compound & symmetry & case & theory & remark & result \\
\hline
Ca2Pd9As3 & C2/c & interstitial Fe & r2SCAN & with the framework broken & binding energy of a single interstitial Fe atom -1.06 eV \\
triclinic Mo$_{6}$Fe$_{6}$LaSr$_{11}$O$_{36}$ & P1, No. 1 & iron self-interstitial & r2SCAN+U & - & binding energy of a single interstitial Fe atom -3.32 eV; V(host + one Fe atom) − V(host) 20.1 Å³; difference in total cell magnetic moment (with minus without one interstitial Fe atom) 2 μB \\
monoclinic Mo$_{5}$C$_{2}$ & C2/c, No. 15 & interstitial iron atom & r2SCAN & - & binding energy of a single interstitial Fe atom -3.15 eV; V(host + one Fe atom) − V(host) 12.3 Å³; difference in total cell magnetic moment (with minus without one interstitial Fe atom) 0.93 μB \\
tetragonal YSi$_{3}$ & I4/mmm, No. 139 & interstitial iron atom & PBEsol & - & binding energy of a single interstitial Fe atom 1.17 eV; V(host + one Fe atom) − V(host) 6.0 Å³; difference in total cell magnetic moment (with minus without one interstitial Fe atom) 0.00 μB \\
orthorhombic Zn$_{2}$HgO$_{3}$ & Fdd2, No. 43 & interstitial iron atom & r2SCAN & with the framework broken & binding energy of a single interstitial Fe atom -0.13 eV \\
rhombohedral Ti$_{4}$N$_{3}$ & R-3m, No. 166 & interstitial iron atom & r2SCAN & - & binding energy of a single interstitial Fe atom -2.87 eV; V(host + one Fe atom) − V(host) 12.1 Å³; difference in total cell magnetic moment (with minus without one interstitial Fe atom) 0.00 μB \\
tetragonal Cu$_{4}$Zr$_{3}$Ge$_{6}$ & I4/mmm, No. 139 & interstitial iron atom & r2SCAN & - & binding energy of a single interstitial Fe atom -0.26 eV; V(host + one Fe atom) − V(host) 9.0 Å³; difference in total cell magnetic moment (with minus without one interstitial Fe atom) 1.18 μB \\
monoclinic CdNa$_{2}$Ge$_{2}$Se$_{6}$ & Cc, No. 9 & interstitial iron atom & r2SCAN+rVV10 & with the framework broken & binding energy of a single interstitial Fe atom -1.07 eV \\
alpha-diplatinum silicide & - & interstitial iron atom & LDA & - & binding energy of a single interstitial Fe atom -1.67 eV; V(host + one Fe atom) − V(host) 5.4 Å³; difference in total cell magnetic moment (with minus without one interstitial Fe atom) 1.58 μB \\
SrSiO3 & P-1 & interstitial Fe & r2SCAN & - & binding energy of a single interstitial Fe atom -4.34 eV; V(host + one Fe atom) − V(host) 14.8 Å³; difference in total cell magnetic moment (with minus without one interstitial Fe atom) 2 μB \\
rhombohedral PrNaSe$_{2}$ & R-3m, No. 166 & interstitial iron atom & r2SCAN+rVV10 & may include the filling of a band & binding energy of a single interstitial Fe atom -2.77 eV \\
orthorhombic HfSc$_{4}$N$_{5}$ & Immm, No. 71 & interstitial iron atom & r2SCAN & - & binding energy of a single interstitial Fe atom -7.05 eV; V(host + one Fe atom) − V(host) 15.7 Å³; difference in total cell magnetic moment (with minus without one interstitial Fe atom) 1.07 μB \\